DFT results

compound  case  theory  remark  result
adsorbed MoOCl4 on tetragonal MoSi2(112) (Si termination, Si precoverage 16.9 nm⁻²)  surface cell area 1.24 nm²  RPBE//rev-vdW-DF2  the same calculation in rev-vdW-DF2 missed its lab check on clean surfaces; the surface itself rearranges; the layer rearranges into a lower form than its reference; the layer has a lower arrangement that the search missed  E_ads (negative if bound) -0.96 eV
Si2H6 over fluorinated rutile TiO2(110) bearing F at 5.2 nm⁻² in terminal and 5.2 nm⁻² in bridging sites  adsorbed without dissociation, 0.87/nm²  ωB97M-V//r²SCAN+rVV10  not checked against measurements; depends on the slab's thickness; the surface is metastable, as it has a lower form; at best metastable, as a reacted form is lower in r2SCAN+rVV10  adsorption energy E_ads (negative = exothermic) -0.31 eV
Si3H8 adsorbed on Si-terminated tetragonal WSi2(112) precovered with 9.6 CO per nm²  surface cell area 1.24 nm²  r²SCAN+rVV10//rev-vdW-DF2  the same calculation in rev-vdW-DF2 missed its lab check on clean surfaces; the surface itself rearranges; the layer rearranges into a lower form than its reference; the layer has a lower arrangement that the search missed; the search may have missed a lower arrangement of the layer; may include a further rebuilding of the surface; the layer is metastable  E_ads (negative if bound) -0.41 eV; change in adsorption energy relative to the clean surface (positive = weaker binding) 0.12 eV
HI(ads) on F-precovered Ru(0001) with an F areal density of 11.8 × 10^14 cm⁻²  surface cell area 1.02 nm²  rev-vdW-DF2  this method missed its lab check on clean surfaces  E_ads (negative if bound) -0.54 eV
BF3 adsorbed on a free monolayer of WSe2  coverage 0.66 per nm², intact  RPBE-D3//r²SCAN+rVV10  not checked against measurements  adsorption energy E_ads (negative = exothermic) -0.20 eV
MoOBr2* on Mo3Si(110) (Si-terminated) with 11.8 O per nm² pre-adsorbed  surface cell area 1.35 nm²  optB88-vdW//rev-vdW-DF2  the same calculation in rev-vdW-DF2 missed its lab check on clean surfaces; the surface itself rearranges; the layer rearranges into a higher form than its reference, and a lower one may exist; the layer has a lower arrangement that the search missed  E_ads (negative if bound) -2.56 eV; change in adsorption energy relative to the clean surface (positive = weaker binding) 1.53 eV
adsorbed [Rh(acac)3] on the (100) surface of rhodium  acac: acetylacetonate  optB88-vdW//rev-vdW-DF2  the same calculation in rev-vdW-DF2 missed its lab check  E_ads (negative if bound) -2.92 eV; formation energy taking Rh(s), CH4(g), H2O(g) and H2(g) as the reference states 13.21 eV
CoCp2 adsorbed on a free monolayer of WS2  adsorbed without dissociation, 0.72/nm²  rev-vdW-DF2//r²SCAN+rVV10  not checked against measurements; the gap nearly closes, so it's sensitive to the cell and method  adsorption energy E_ads (negative = exothermic) -0.59 eV
HCHO adsorbed on Mo(110) precovered with 2.3 (EtCp) per nm²  1.75 nm² cell  r²SCAN+rVV10//rev-vdW-DF2  the same calculation in rev-vdW-DF2 missed its lab check on clean surfaces  E_ads (negative if bound) -2.67 eV
IPA adsorbed on bare Al(111)  adsorbed without dissociation, 0.91/nm²  rev-vdW-DF2  the same calculation in r2SCAN+rVV10 missed its lab check  adsorption energy E_ads (negative = exothermic) -0.64 eV
acetic acid adsorbed on bare Si(111), with adatoms and rest atoms (2×2)  adsorbed without dissociation, 0.65/nm²  RPBE-D3//r²SCAN+rVV10  the same calculation in r2SCAN+rVV10 missed its lab check; at best metastable, as a reacted form is lower in r2SCAN+rVV10; a bond of the surface opens  adsorption energy E_ads (negative = exothermic) -0.62 eV
octafluorocyclobutane adsorbed on amorphous Al2O3 with 7.2 F per nm²  adsorbed without dissociation, 0.90/nm²  ωB97M-V//r²SCAN+rVV10  not checked against measurements; one small patch, and a learned potential made the glass; the surface is metastable, as it has a lower form  adsorption energy E_ads (negative = exothermic) -0.58 eV
SiMe3(NMe2) adsorbed on AlN(0001), with OH on three in four of the top Al atoms and H2O on the rest  adsorbed without dissociation, 1.00/nm²  ωB97M-V//r²SCAN+rVV10  not checked against measurements; the slab has an unscreened polarization field; the surface is metastable, as it has a lower form  adsorption energy E_ads (negative = exothermic) -0.73 eV
CoCl2 adsorbed on Si-terminated CoSi2(111) precovered with 5.4 Co per nm²  1.12 nm² cell  RPBE//rev-vdW-DF2  the same calculation in rev-vdW-DF2 missed its lab check on clean surfaces  E_ads (negative if bound) -2.85 eV; change in adsorption energy relative to the clean surface (positive = weaker binding) -0.48 eV
CH3 adsorbed on Al-terminated θ-CuAl2(001) precovered with 3.3 dmap per nm²  1.83 nm² cell, dmap: 1-dimethylamino-2-propoxide  rev-vdW-DF2  this method missed its lab check on clean surfaces  E_ads (negative if bound) -2.24 eV
I adatom on Si-terminated NiSi2(111) at an Si precoverage of 15.6 nm⁻²  surface cell area 1.15 nm²  rev-vdW-DF2  this method missed its lab check on clean surfaces  E_ads (negative if bound) -2.43 eV; change in adsorption energy relative to the clean surface (positive = weaker binding) 0.08 eV